{"compound": "Ag2InBS4", "space_group": "I-4", "system": "+3% equibiaxial strain in (001), other strain components zero", "method": "r2SCAN+D3(BJ)", "remark": "without LO-TO splitting", "top optical phonon [cm-1]": 566}
{"compound": "ScPtPd2", "space_group": "P4/mmm", "system": "external pressure of 15 GPa", "method": "r2SCAN", "change in volume [%]": -6.830}
{"compound": "BiS2 (bismuth disulfide)", "space_group": "P-1", "method": "SCAN+rVV10", "energy of formation [eV/atom]": -0.27}
{"compound": "YRuRhAs2", "space_group": "I-4m2", "method": "r2SCAN", "density of states within about 0.2 eV of the Fermi level [states/eV per atom]": 0.441, "Drude plasma energy (mean over directions) [eV]": 3.931, "Drude plasma energy (in the basal plane) [eV]": 3.284, "Drude plasma energy (along c) [eV]": 4.980, "resistivity times mean free path, ρλ (mean over directions) [10⁻¹⁶ Ω m²]": 16.64, "resistivity times mean free path, ρλ (in the basal plane) [10⁻¹⁶ Ω m²]": 20.91}
{"compound": "VNbMoP3", "space_group": "R3", "system": "+0.8% biaxial strain in the (0001) plane", "method": "PBEsol+DMFT", "calculated band gap [eV]": 0.00}
{"compound": "CaMg2Se3", "space_group": "Immm", "method": "PBEsol", "static permittivity": 18.3}
{"compound": "Ca2HgSi", "space_group": "Fm-3m", "method": "HISS+SOC", "volume [Å³/atom]": 25.1}
{"compound": "CaTa2O6 (calcium metatantalate)", "space_group": "P4/mmm", "method": "PBEsol", "shear modulus (Hill average) [GPa]": 96.00, "Young's modulus (Hill average) [GPa]": 250.3, "elastic constant C11 [GPa]": 449.5, "elastic constant C12 [GPa]": 58.07, "elastic constant C13 [GPa]": 107.0}
{"compound": "RbTlPdF3Br", "space_group": "Pm", "system": "+2% biaxial strain in the (001) plane", "method": "r2SCAN", "remark": "without LO-TO splitting", "top optical phonon [cm-1]": 499}
{"compound": "KZrF5", "space_group": "Immm", "system": "biaxially strained by -1% in the (001) plane", "method": "HSE06", "calculated smallest direct gap [eV]": 8.319}
{"compound": "TaRuPtPd", "space_group": "Pmmm", "method": "HSE06", "volume [Å³/atom]": 14.8}
{"compound": "LiCuP2", "space_group": "C2/m", "method": "LDA", "remark": "doubtful: it includes the strain energy of another functional's geometry", "energy of formation [eV/atom]": -0.14}
{"compound": "CaAg2SiTe4", "space_group": "I-42m", "method": "PET-OMat-S+D3(BJ) (machine-learned potential)", "remark": "doubtful: it relaxed to a cell whose proportions differ from the given one's by over 8%", "elastic constant C44 [GPa]": 17.11, "Poisson's ratio (Hill average)": 0.362, "longitudinal speed of sound in a polycrystal [km/s]": 3.145, "transverse speed of sound in a polycrystal [km/s]": 1.462, "elastic Debye temperature [K]": 155.1}
{"compound": "TiPt2Ga", "space_group": "P6_3/mmc", "method": "r2SCAN", "density of states within about 0.2 eV of the Fermi level [states/eV per atom]": 0.483}
{"compound": "Bi3SbS3Te3", "space_group": "Pm", "method": "HSE06+D3(BJ)", "calculated band gap [eV]": 0.58}
{"compound": "Pt2Ni2CuRu3", "space_group": "Fmmm", "system": "+2% equibiaxial strain in (001), other strain components zero", "method": "LDA", "density of states within about 0.2 eV of the Fermi level [states/eV per atom]": 1.645}
{"compound": "ZrPtCoZn", "space_group": "I-4m2", "method": "MS-B86bl", "density of states within about 0.2 eV of the Fermi level [states/eV per atom]": 0.318, "mean Fermi velocity [10⁵ m/s]": 5.006, "spin polarisation near the Fermi level [%]": 73.84, "largest spin moment on one atom [μB]": 1.376}
{"compound": "YTi2Al4", "space_group": "I4/mmm", "method": "MACE-MPA-0 (machine-learned potential)", "remark": "without LO-TO splitting", "top optical phonon [cm-1]": 280}
{"compound": "GaAl5P3As3", "space_group": "Pmm2", "system": "in the GaAl5P3Sb3 lattice", "method": "SCAN0", "calculated smallest direct gap [eV]": 2.839}
{"compound": "Ti2Ru3In", "space_group": "P4/mmm", "method": "HSE06", "lowest optical phonon at the zone centre (negative if imaginary) [cm⁻¹]": 112.2}
{"compound": "MgSc2B6", "space_group": "P6/mmm", "method": "HSE06", "volume [Å³/atom]": 9.8}
{"compound": "In6GaSb7", "space_group": "R3m", "method": "PET-MAD-S 1.6 (machine-learned potential)", "energy of formation [eV/atom]": -0.23}
{"compound": "ordered PbS0.5Se0.25Te0.25", "space_group": "C2/m", "method": "LDA", "calculated band gap [eV]": 0.41}
{"compound": "Ti4WGa3", "space_group": "P4/mmm", "method": "TPSS", "remark": "doubtful: it includes the strain energy of another functional's geometry", "energy of formation [eV/atom]": -0.40}
{"compound": "MnPt5", "space_group": "Cmmm", "system": "biaxially strained by -2% in the (010) plane", "method": "HISS", "net moment [μB/atom]": 1.06}
{"compound": "B5PAsSb3", "space_group": "R3m", "system": "biaxially strained by +1.5% in the (10-10) plane", "method": "r2SCAN", "lowest optical phonon at the zone centre (negative if imaginary) [cm⁻¹]": 71.67}
{"compound": "Mn3MoS8", "space_group": "R-3m", "method": "HSE06", "remark": "doubtful: it includes the strain energy of another functional's geometry", "energy of mixing from MnS2 and MoS2 in the R-3m structure [meV/atom]": 34.17}
{"compound": "CuAu-I-type IrMn", "system": "+2.25% uniaxial deformation along [001]", "method": "SCAN", "density of states within about 0.4 eV of the Fermi level [states/eV per atom]": 1.132, "largest spin moment on one atom [μB]": 3.325}
{"compound": "NiAs-type niobium(II) sulfide", "space_group": "P6_3/mmc", "system": "NiAs-type before relaxation", "method": "PBEsol", "density of states within about 0.2 eV of the Fermi level [states/eV per atom]": 0.654, "mean Fermi velocity [10⁵ m/s]": 5.216, "Drude plasma energy (mean over directions) [eV]": 6.324, "Drude plasma energy (in the basal plane) [eV]": 6.406, "Drude plasma energy (along c) [eV]": 6.158, "resistivity times mean free path, ρλ (mean over directions) [10⁻¹⁶ Ω m²]": 7.713}
{"compound": "TiNBr (titanium nitride bromide)", "space_group": "R-3m", "method": "HSE06+D3(BJ)", "calculated band gap [eV]": 1.37}
{"compound": "Ba2Ag6SnPb", "space_group": "Amm2", "method": "HSE06", "volume [Å³/atom]": 27.0}
{"compound": "ordered Cs3Au2Br0.5Cl0.5", "space_group": "I4/mmm", "method": "GW (G₀W₀@r2SCAN)", "calculated band gap [eV]": 3.18}